Simulation summary

| formula | symmetry | theory | K/μ | speed of sound (longitudinal) [km s⁻¹] | shear sound velocity [km s⁻¹] | average sound velocity [km s⁻¹] | Debye characteristic temperature [K] | amorphous limit of the lattice thermal conductivity [W/m-K] |
|---|---|---|---|---|---|---|---|---|
| Ag2CdSiTe4 | I-42m | r2SCAN+rVV10 | 3.44 | 3.38 | 1.55 | 1.74 | 165 | 0.37 |